First-principles data

1. Cu in place of Al at the coincident-lattice interface between the Al-terminated (001) face of θ-CuAl2 and the Ta-terminated (0001) face of WC-type TaN, antisite replacing Al, d = 3.6 Å from the interface plane, antisite density 1/1.08 nm⁻², coincidence cell 3:15, twist 15°, ε(TaN) = 0.1%, -3.7%: r2SCAN meta-GGA (remark: not checked against measurements; an idealized interface, with no sites tried inside the TaN) bulk-to-segregation-site energy difference for the solute, substitutional in bulk CuAl2 as reference (negative = exothermic segregation) -0.39 eV
2. Ge substituting for Al at the (211) twin boundary in θ-CuAl2, one solute atom per 0.74 nm²: RPBE (remark: not checked against measurements) solute segregation energy to the energetically preferred site from a substitutional site in bulk CuAl2 (negative if bound) 0.01 eV